{"formula": "Na2BaSnS4", "sg": "I-42m", "expt.": "Na2BaSnS4 (tetragonal, I-42d): band gap 3.27 eV (single crystal), density 3.498 g/cm³ (single crystal, calculated from X-ray cell)", "xc": "HSE06 hybrid DFT", "computed direct band gap [eV]": 3.68, "computed energy gap including spin-orbit interaction [eV]": 3.63, "ρ [g/cm^3]": 3.34, "decomposition energy (negative if stable) [meV per atom]": -14}
{"formula": "CoTiO₃", "sg": "R3̄", "case": "temperature: 300", "xc": "Boltzmann equation in r2SCAN", "remark": "without scattering by spins", "orientation-averaged phonon thermal conductivity at 300 K from r²SCAN Boltzmann transport calculations [W m-1 K-1]": 9.02, "κ_lat along the lowest-conductivity axis (T = 300 K, BTE, r²SCAN) [W m-1 K-1]": 9.01, "lattice thermal conductivity anisotropy ratio κ_max/κ_min at 300 K (BTE, r2SCAN)": 1.00}
{"formula": "Li₄Mn₃Ti₅O₁₆", "sg": "P2₁", "xc": "r2SCAN+U", "cell volume per atom [A^3/atom]": 10.6}
{"formula": "MgHg₂Se₃", "sg": "Imm2", "xc": "HSE06 hybrid DFT", "minimum swap energy ΔE_swap over pairs of unlike atoms [eV]": -0.01}
{"formula": "ErNiAs", "sg": "P63/mmc", "case": "(10-14) surface", "xc": "RPBE", "ΔE_ads of undissociated N₂ at the RPBE level [eV]": -0.78}
{"formula": "In₂BiP", "sg": "I4̄2d", "xc": "HSE06 with spin-orbit coupling", "difference between the direct and fundamental band gaps (HSE06+SOC) [eV]": 0.04, "HSE06 band gap reduction due to spin-orbit coupling [eV]": -0.06}
{"formula": "BGO (Bi₄Ge₃O₁₂)", "case": "(110) surface plane", "xc": "band alignment in G0W0 (on r2SCAN's bands)", "ionisation potential of the most stable crystal face from one-shot GW [eV]": 7.94, "E_vac − E_CBM (G0W0, most stable face) [eV]": 2.31}
{"formula": "Ca3InSn3", "sg": "P-1", "xc": "r2SCAN+rVV10", "net spin moment [Bohr magnetons per atom]": 0.00}
{"formula": "Mo₁₂CrSi₂₃(101) slab", "sg": "P1", "xc": "r2SCAN meta-GGA", "surface energy γ [J/m²]": 2.02}
{"formula": "SrAlF5", "sg": "P21/c", "xc": "r2SCAN meta-GGA", "net spin moment [Bohr magnetons per atom]": 0.00}
{"formula": "Ac2BiO2", "sg": "I4/mmm", "case": "(105) surface", "xc": "r2SCAN meta-GGA", "surface energy γ [J/m²]": 0.82}
{"formula": "1T-ZrSe₂", "xc": "r2SCAN+D4", "work function difference ΔΦ between the two faces of a free-standing layer [eV]": 0.00}